First-principles data

Crystal	Symmetry	Theory	Result
rhombohedral pyrochlore La<sub>3</sub>O<sub>14</sub>Sb<sub>3</sub>Zn<sub>2</sub>	-	r2SCAN shifted to the HSE06 gap	n<sub>⊥c</sub> (λ = 589 nm) 1.99; refractive index at 589 nm for light polarized along c 2.01
Li<sub>6</sub>UO<sub>6</sub> (hexalithium uranate)	R-3m, no. 166	r2SCAN shifted to the HSE06 gap	n<sub>⊥c</sub> (λ = 589 nm) 1.82; refractive index at 589 nm for light polarized along c 1.75
Li<sub>2</sub>Te<sub>3</sub>Th	C2/m, no. 12	r2SCAN+rVV10 shifted to the HSE06 gap	n(589 nm) nearly ⊥ ab 3.18; index of refraction at 5° to the a-axis for a wavelength of 589 nm 3.29; index of refraction along b at a wavelength of 589 nm 3.29
Cl<sub>8</sub>Fe<sub>2</sub>Ti	C2/m, no. 12	r2SCAN+U+rVV10 shifted to the HSE06 gap	refractive index (589 nm, 45° from c) 0.17; index of refraction along b at a wavelength of 589 nm 2.01; index of refraction at 44° to the a-axis for a wavelength of 589 nm 2.10
Br<sub>2</sub>CCaN<sub>2</sub>Yb	Cm, no. 8	r2SCAN shifted to the HSE06 gap	refractive index (589 nm, 23° from c) 1.90; index of refraction along b at a wavelength of 589 nm 1.91; index of refraction at 15° to the a-axis for a wavelength of 589 nm 2.16
AsBiSe<sub>3</sub>	R3m, no. 160	r2SCAN shifted to the HSE06 gap + SOC	n<sub>⊥c</sub> (λ = 589 nm) 5.80; refractive index at 589 nm for light polarized along c 6.23
HfLi<sub>4</sub>O<sub>6</sub>Rh	C2, no. 5	r2SCAN shifted to the HSE06 gap	refractive index (589 nm, 25° from c) 1.63; n(589 nm) at 38° from the b axis 1.93; index of refraction at 44° to the a-axis for a wavelength of 589 nm 2.76
MnV<sub>2</sub>O<sub>6</sub> (manganese metavanadate)	P-31m, no. 162	r2SCAN+U shifted to the HSE06 gap	n<sub>⊥c</sub> (λ = 589 nm) 4.47; refractive index at 589 nm for light polarized along c 4.53